DFT results

DFT-r2SCAN run on ordered Sn0.25Ge0.75 in Imm2, No. 44 finished: atomic volume = 25.8 Å^3/atom